Calculated properties

Calculations on ordered Ta0.5Nb0.5C in #123 with r2SCAN meta-GGA (remark: doubtful: it includes the strain energy of another functional's geometry) yield an energy of mixing from TaC and NbC in the Fm-3m structure of -3.153 meV/atom.